Calculated properties

| Formula | Space group | System | Theory | Remark | Result |
|---|---|---|---|---|---|
| tetragonal TiZn | P4/mmm | - | HSE06 | - | density of states within about 0.4 eV of the Fermi level 0.677 states/eV per atom |
| trigonal Ta2V2CN3 | P3m1 | neutral carbon self-interstitial (C_i), 32-atom cell | HSE06 | - | density of states within about 0.4 eV of the Fermi level 0.362 states/eV per atom |
| cubic Ti3VN4 | Pm-3m | - | SCAN | doubtful: the cells may be in different spin or electronic states, so their differences needn't come from the stated change | density of states within about 0.4 eV of the Fermi level 0.467 states/eV per atom; energy of mixing from TiN and VN in the Fm-3m structure -26.14 meV/atom |
| tetragonal CaAu6Si2 | P4/mmm | neutral silicon vacancy defect (Vac_Si), 36-atom cell | r2SCAN | - | density of states within about 0.4 eV of the Fermi level 0.302 states/eV per atom |
| 1T-platinum ditelluride | - | - | r2SCAN+rVV10 | - | density of states within about 0.4 eV of the Fermi level 0.366 states/eV per atom |
| tetragonal VRh | P4/mmm | germanium replacing rhodium (Ge_Rh), 1 in 16 | r2SCAN | - | density of states within about 0.4 eV of the Fermi level 0.956 states/eV per atom |
| ThCo2P2 | P4/nmm | As substituting for P (4-fold site), 1 in 12 | r2SCAN+rVV10 | - | density of states within about 0.4 eV of the Fermi level 0.352 states/eV per atom; spin polarisation near the Fermi level 5.52 %; net spin moment of the cell 4.108 μB; largest spin moment on one atom 0.943 μB |
| hexagonal TaMoRu3Pt3 | P-6m2 | iron replacing ruthenium (Fe_Ru), 1 in 9 | HSE06 | - | density of states within about 0.4 eV of the Fermi level 0.450 states/eV per atom; spin polarisation near the Fermi level -3.13 %; net spin moment of the cell 2.986 μB; largest spin moment on one atom 3.322 μB |
| orthorhombic Ba2MgAl3Ge4 | C222 | lead replacing aluminum (Pb_Al) (5-fold site), 1 in 9 | HSE06 | - | density of states within about 0.4 eV of the Fermi level 0.253 states/eV per atom |
| monoclinic VPt4Pd2 | C2/m | neutral antisite vanadium on the platinum sublattice (next to 3 Pd, 8 Pt and 1 V), 28-atom cell | PBEsol | - | density of states within about 0.4 eV of the Fermi level 0.969 states/eV per atom |
| cubic YSc7 | Fm-3m | - | r2SCAN+SOC | - | density of states within about 0.4 eV of the Fermi level 1.768 states/eV per atom |
| hexagonal LaPdP | P6_3/mmc | calcium replacing lanthanum (Ca_La), 1 in 8 | PBEsol | doubtful | density of states within about 0.4 eV of the Fermi level 0.240 states/eV per atom |